Q: What does r²SCAN+rVV10 give for the (10-10) face of LiPF6·3H2O [P63mc]?
A: The ionization potential (IP) is 8.75 eV.